DFT results

According to PBEsol on rescaled r2SCAN geometries, an additional Cl atom in a-Mo₂C (in one cell, at the highest saddle of the easiest endless path, with nearby atoms Mo 2.22, Mo 2.29, Mo 2.29, Mo 2.48, Mo 2.62 Å away, without zero-point energy) (remark: not checked against measurements; an unconverged hop may be higher; for H in metallic glasses such barriers are mostly above the measured ones; a learned potential made the glass) has an overall activation barrier per atom for permeation from Cl₂ in the gas phase of 4.56 eV.